Calculated properties

[RPBE on rescaled r²SCAN geometries] Mo (space group Im-3m), Al-N pair (Al on Mo's site and interstitial N), 108-site supercell, 2.37 Å apart, sharing 2 host neighbours, N beside 5 Mo (remark: not checked against measurements; the interaction reaches far, so further shells and periodic images may matter): binding energy (positive for attraction) = -0.084 eV
[r²SCAN] InGaZnO₄ in the amorphous phase, In atom (bonded to 5 O; to 6 O without the defect; 2.94 Å from the defect) at interstitial H (charge -1; as a hydroxyl; nearest metals Ga at 2.2 Å, Zn at 2.4 Å, Ga at 2.4 Å, In at 2.9 Å and Ga at 3.0 Å) (remark: not checked against measurements; a learned potential made the glass; metals trap two of the electrons, and in HSE06 such forms are almost never as stable as charge +1; includes a lasting rearrangement of the glass; without the cell's charged background, about 0.2 eV higher per unit of positive charge; with the core hole its sign may differ): initial-state In 1s binding energy relative to the average for indium in the defect-free film = 0.40 eV, In 1s binding energy shift in the initial-state approximation, relative to the same atom without the defect = 0.55 eV
[HSE] delta-dinickel silicide, crystal structure from r2SCAN, cell edges b, a, c in order of increasing length: vF (Fermi-surface average) = 6.52 ×10⁵ m/s
[ωB97X-D3(BJ)] RhH(PF₃)₂···SiH₃SiH₂Cl product complex formed by gas-phase ligand exchange between RhCl(PF₃)₂ and Si₂H₆, singlet state: Rh-Cl internuclear distance for the bond broken in going from reactants to products = 3.83 Å, Mayer bond order of the Rh–Cl bond broken in the reaction = 0.02, Si-H internuclear distance for the bond broken in going from reactants to products = 2.72 Å, Mayer bond order of the Si–H bond broken in the reaction = 0.03, distance between the Rh and H atoms that become bonded in the reaction = 1.59 Å, MBO(Rh–H) for the bond formed during the reaction = 0.79